Simulation summary

Task: estimate the SCAN+rVV10 result for Ba2Sr2Ti2Se5S3 in No. 1 (remark: doubtful: it includes the strain energy of another functional's geometry).
Answer: energy of mixing from BaSrTiS4 and BaSrTiSe4 in the P21/m structure 0.705 meV/atom